MgF₂ in Imma; r2SCAN; computed bandgap energy 7.3 eV [measured: MgF2 (P42/mnm): optical gap = 11.8 eV (single crystal, approximate one-photon absorption edge)]
GeF₄ in I-43m; HSE06; computed bandgap energy 7.9 eV
VCoKSe₃ in P2₁/m; HSE06; computed bandgap energy 1.0 eV
Tl3PbBr5 in P41; HSE06; computed bandgap energy 3.5 eV